First-principles data

Q: What does r²SCAN give for the (011) facet of Co2SiP (No. 11) (slab: large)?
A: The H2O adsorption energy (r2SCAN) is -0.69 eV, the NH3 adsorption energy (r2SCAN) is -1.27 eV and the E_ads(H2O) − E_ads(NH3) (r2SCAN) is 0.58 eV.

Task: estimate the r2SCAN+rVV10 result for ZnTiN2 (No. 33).
Answer: net magnetic moment μ 0.0 Bohr magnetons per atom

Q: What does r2SCAN+rVV10 give for the (11-24) facet of ordered InTe0.5Se0.5 (No. 187)?
A: The surface energy γ is 0.6 J/m2.

Q: What does r²SCAN give for Hf2Pb (No. 194)?
A: The modulus of rigidity is 50 GPa and the Young modulus is 131 GPa.

Task: estimate the HSE result for CsAlO(TeO3) (No. 62).
Answer: calculated lowest direct bandgap 4.98 eV and calculated band gap with SOC 4.97 eV

Q: What does r²SCAN give for a dilute O impurity in YThN2 (No. 166)?
A: The ΔH_sol(O on N site) is -5.94 eV, the solution energy of O on the N site at saturation is 0.42 eV and the O_N defect relaxation volume ΔV_rel is -2.5 Å^3.

Task: estimate the r²SCAN result for the (021) facet of Ti3MoN4 (No. 65).
Answer: work function Φ 3.0 eV

Q: What does r²SCAN give for Ca3Hf5Zr2N10 (C2/m)?
A: The B0 is 216 GPa.

Q: What does r²SCAN give for SrNbON (No. 186)?
A: The volume is 13 Å^3/atom.

Task: estimate the r²SCAN result for ZnTa27WSi8N40 (No. 160).
Answer: formation energy from the elements -1.2 eV atom⁻¹

Q: What does HSE give for ordered AgAlTe0.5Se1.5 (No. 5)?
A: The calculated lowest direct bandgap is 2.20 eV and the calculated band gap with SOC is 2.11 eV.

Task: estimate the r2SCAN+rVV10 result for Pt6CuPb (No. 225).
Answer: formation energy from the elements -0.1 eV atom⁻¹